Calculated properties

With DFT-PBEsol, we obtain for C_i^{0} in C1 N2 Nb1 Ti2 (I4/mmm) (30-atom cell, from the pure elements) a formation energy of 5.03 eV.
With DFT (r2SCAN), we obtain for V_Sc^{0} in Sc2 Y3 (R-3m) (35-atom cell, Y-rich) a formation energy of 1.96 eV.
With rVV10, we obtain for a neutral vanadium-on-W antisite (site 1 of 2) in Mo1 Te8 V1 W2 (P3m1) (36-atom cell, from the pure elements) a formation energy of -0.55 eV.
Calculations on a neutral C interstitial in GdFe2 (Fd-3m) (24-atom cell, Fe-rich) with DFT-PBEsol yield a formation energy of -0.28 eV.
With DFT-PBEsol, we obtain for V_Si^{0} (next to 6 Ru and 3 Zr) in Ru1 Si1 Zr1 (Cc) (36-atom cell, from the pure elements) a formation energy of 3.27 eV.
Calculations on a neutral P-on-Ga antisite (next to 3 As and 1 P) in In2GaPAs2 (P3m1) (48-atom cell, from the pure elements) with MACE-MPA-0+D3(BJ) (machine-learned potential) yield a formation energy of 1.88 eV.
With DFT (r2SCAN), we obtain for a neutral Ga vacancy (site 1 of 2) in MnRh4CuGa2 (P4/mmm) (32-atom cell, from the pure elements) (remark: not the ground state) a formation energy of 4.02 eV.
With DFT (LDA), we obtain for Li_i^{0} in As1 Ba1 O6 V1 (P312) (27-atom cell, from the pure elements) (remark: doubtful: it includes the strain energy of another functional's geometry) a formation energy of -2.55 eV.
Calculations on O_i^{0} in Al3 In2 N5 (I-4m2) (50-atom cell, from the pure elements) with MACE-MPA-0 (machine-learned potential) yield a formation energy of 0.33 eV.
With DFT-PBEsol, we obtain for a neutral Co-on-Cu antisite (site 3 of 3) in CoCu7 (I4/mmm) (32-atom cell, Cu-rich) (remark: doubtful) a formation energy of -0.34 eV.
Calculations on Ru_Hf^{0} (13-fold site) in Hf6 In2 Ru1 (P-62m) (27-atom cell, from the pure elements) with TM (remark: doubtful: it includes the strain energy of another functional's geometry) yield a formation energy of 0.65 eV.
Calculations on Cu_i^{0} in As3 Rb2 (Fmmm) (30-atom cell, Rb-rich) with r²SCAN+D4 yield a formation energy of 1.51 eV.
Calculations on a neutral O interstitial in SrMgS2O8 (R-3) (48-atom cell, from the pure elements) with r²SCAN+D4 yield a formation energy of 2.94 eV.
Calculations on V_Ru^{0} in Co4 Ni2 Ru1 (I4mm) (35-atom cell, from the pure elements) with MACE-MPA-0 (machine-learned potential) yield a formation energy of 0.78 eV.
Calculations on V_N^{0} (site 2 of 3) in Al2 In1 N3 (Cc) (36-atom cell, from the pure elements) with DFT (r2SCAN) yield a formation energy of 4.58 eV.
With r²SCAN+rVV10, we obtain for H_i^{0} in Cs1 Hg1 Na1 S2 (C2/m) (30-atom cell, from the pure elements) a formation energy of 1.34 eV.